First-principles data

RPBE//r2SCAN+rVV10 predicts that the etch step (*Ge)(*Si)(*SiF)SiF → the surface without it + SiF2(g) (SiF2 leaving, with its neighbour's F; Ge in place of one of the site's Si neighbours) on Si(100)-(2×1) passivated with one F per dimer atom (two per dimer) (1.18 nm^2 surface supercell) (remark: r2SCAN+rVV10 missed its lab check on barriers; a spin crossing wasn't calculated; for the first to leave a perfect terrace; the products lie above the transition state; the saddle covers only part of the step) has an activation barrier of 3.87 eV and an overall barrier (largest rise from any state to a later one, desorption included) of 3.87 eV.

rev-vdW-DF2//r2SCAN+rVV10 gives the reaction Hf(MeCp)2Me(OMe) → Hf(MeCp)2(OMe)* + Me* (Hf(MeCp)2Me(OMe) = methoxo(methyl)bis(methylcyclopentadienyl)hafnium) on a-Al2O3 with a surface OH coverage of 7.2 per nm² (simulation cell cross-section 2.22 nm²) (remark: r2SCAN+rVV10 missed its lab check on barriers; includes a rearrangement of the surface; one patch of a glass that a learned potential made; the slab has a lower form) an activation barrier (from the adsorbed state) of 1.15 eV.

HSE06-D3(BJ)//r2SCAN+rVV10 predicts that the reaction N-BCl2* + NH3 → N-BCl(NH2)* + HCl (co-reactant's ligand exchange; following N-H* + BCl3 → N-BCl2* + HCl; the grafted B is bonded to one NH of the surface) on β-Si3N4 (0001) surface with NH2 and NH densities of 6.0 and 6.0 nm⁻², respectively (periodic surface cell, 1.50 nm²) (remark: r2SCAN+rVV10 missed its lab check on barriers) has an activation barrier (from the adsorbed state) of 0.39 eV, a transition-state energy (relative to the separated reactants) of -0.51 eV, a reverse barrier (from the adsorbed products) of 0.73 eV and an overall barrier (largest rise from any state to a later one, desorption included) of 1.22 eV.

HSE06-D3(BJ)//r2SCAN+rVV10 with a CCSD(T) cluster correction gives the reaction Ge2H6(g) → GeH3* + GeH3* (dissociative adsorption) at two bonded surface atoms (bare Ge and bare Ge) on Si(110) surface with all other surface sites capped by H (periodic surface cell, 1.25 nm²) (remark: r2SCAN+rVV10 missed its lab check on barriers) an activation barrier (from the adsorbed state) of 0.86 eV, a transition-state energy (relative to the separated reactants) of 0.37 eV and an overall barrier (largest rise from any state to a later one) of 0.86 eV.

HSE06-D3(BJ)//r2SCAN+rVV10 with a ωB97M-V cluster correction gives the etch step (*O)2(*S)SiF + CH3F(g) → (*O)2SiF2 + *S(CH3) (CH3F breaking the Si-S back bond; S in place of one of the site's O neighbours) on OH-terminated SiO2(101) (α-cristobalite, single silanols, 4.9 OH nm⁻²) (supercell cross-section 1.63 nm²) (remark: r2SCAN+rVV10 missed its lab check on barriers) an activation barrier (from the adsorbed state) of 2.11 eV and a transition-state energy (relative to the separated reactants) of 1.72 eV.

HSE06-D3(BJ)//r2SCAN+rVV10 predicts that the reaction SiHCl3(g) → SiHCl2* + Cl* (dissociative adsorption; SiHCl2 goes to the C atom and Cl to the Si atom) at an atom of a step's edge and a top atom bonded to it (bare Si and bare C) on otherwise hydrogen-covered (000-1) face of 4H-SiC with bilayer steps (periodic surface cell, 2.62 nm²) (remark: r2SCAN+rVV10 missed its lab check on barriers) has an activation barrier (from the adsorbed state) of -0.02 eV, a transition-state energy (relative to the separated reactants) of -0.68 eV, a reverse barrier of 3.03 eV and an overall barrier (largest rise from any state to a later one) of 0.00 eV.

RPBE//r2SCAN+rVV10 gives the etch step *HfCl2 + *O + HF(g) + HF(g) → *HfCl2-F + *O-H + HF(g) (HF splitting its H-F bond over HfCl2 and O, with a second HF as the proton's relay) on monoclinic HfO2(-111) chlorinated to 2.3 terminal and 6.9 bridging Cl per square nanometre (at a site where one Hf atom starts bonded to O at 1.98, O at 2.03, O at 2.06, O at 2.17, O at 2.31, Cl at 2.42, Cl at 2.73 Å, 1.31 nm² cell) (remark: not checked against measurements; a higher saddle may lie on the way; includes the strain of a crowded layer) an activation barrier (from the adsorbed state) of 2.17 eV, a transition-state energy (relative to the separated reactants) of 1.93 eV and a reverse barrier (from the adsorbed products) of 0.73 eV.

rev-vdW-DF2 on r2SCAN+rVV10 geometries gives the reaction Si-O + NH3 → Si-NH2 + H-O of one molecule with one Si-O bond in low-k organosilicate glass (SiCOH) with a 1:3 CH3:Si ratio (Si30C10O55H30 supercell) (for cleavage of one 1.62 Å bond selected for a low transition-state energy, where the attacked Si has 4 O neighbors and the departing O has 2 Si neighbors, with an Si–O–Si angle of 122°) (remark: barely checked against measurements; the glass is a bond-switching model; probably about 0.2 eV too low, to judge by coupled cluster on molecules; the starting state may be no true minimum) an activation barrier (from the molecule's lowest state beside the bond) of 1.17 eV.

r2SCAN+rVV10 gives the reaction C2H3O2* → C2H3O* + O* at a full inhibitor layer of acetic acid (bound by AcOH → C2H3O2* + ½ H2; 6.7 per nm²) on bare Cu(111) surface (simulation cell cross-section 1.48 nm²) (remark: this method missed its lab check on layers' densities and losses) an activation barrier of 2.34 eV.

optB88-vdW//r2SCAN+rVV10 gives the reaction O-H* + Hf(NO3)4 → O-Hf(NO3)3* + HNO3 on TiN(111), with a full layer of O in the places of the next N, and H on one O in three (0.93 nm² cell) (remark: r2SCAN+rVV10 missed its lab check on barriers; a lower path may exist; includes a rearrangement of the surface) an activation barrier (from the adsorbed state) of 1.31 eV.

RPBE//r2SCAN+rVV10 predicts that the reaction S (adatom) + Si (top layer) → S (top layer) + Si (adatom) (an adatom's exchange into the top layer) on clean Si(001)-(2×1) surface (periodic surface cell, 2.36 nm²) (remark: not checked against measurements; a bare dimer is flat rather than buckled in some state; its electronic state is in doubt) has an activation barrier of 1.85 eV and a reverse barrier of 0.82 eV.

optB88-vdW//r2SCAN+rVV10 gives the reaction C6H13S* → C6H13* + S* at a full inhibitor layer of hexanethiol (bound by HexSH → C6H13S* + ½ H2; 6.1 per nm²) on bare W(110) surface (simulation cell cross-section 1.48 nm²) (remark: r2SCAN+rVV10 missed its lab check on layers' densities and losses; the reference surface relaxed to a lower form) an activation barrier of 0.49 eV.